{"formula": "gaseous BCl2I", "case": "name: dichloroiodoborane", "xc": "ωB97X-D3(BJ)", "Hirshfeld charge of the boron atom [e]": 0.11, "Hirshfeld (stockholder) charge of each Cl atom [e]": -0.05, "Hirshfeld charge of the iodine atom [e]": -0.02}
{"formula": "gas-phase reaction Ti(OEt)4 + H2 → TiH(OEt)3 + EtOH", "xc": "transition-state theory on CCSD(T)//PBE0-D3(BJ)", "remark": "not checked against measurements; the saddle lies below the separated products", "log10(k′/s⁻¹), with k′ the pseudo-first-order rate constant at 100 Pa co-reactant and 200 °C": -12.4, "log10(k′/s⁻¹), with k′ the pseudo-first-order rate constant at 100 Pa co-reactant and 300 °C": -9.6, "log10(k′/s⁻¹), with k′ the pseudo-first-order rate constant at 100 Pa co-reactant and 400 °C": -7.7}